Calculated properties

the reaction Si2Cl6* → 2 SiCl3* on Si-terminated PtSi(011) (axes b < a < c) precovered with 3.8 CH2CHCH2 per nm² (1.58 nm² cell) was studied in rev-vdW-DF2 (remark: the barrier may be too low, as DFT didn't follow the whole path; DFT didn't follow the whole path), where its Si-Si distance in the transition state (breaking bond) equals 3.11 Å, its magnitude of the transition state's imaginary frequency (rigid slab) equals 92 cm-1, its net Bader charge on the adsorbate in the transition state equals -0.45 e and its zero-point correction to the forward barrier equals -0.04 eV.